SnPbO2 (Cm) by rev-vdW-DF2 -> mean distance from the Pb site to its 2 nearest neighbours 2.312 Å
O8PbSn7 (#8) by rev-vdW-DF2 -> mean distance from the Pb site to its 2 nearest neighbours 2.310 Å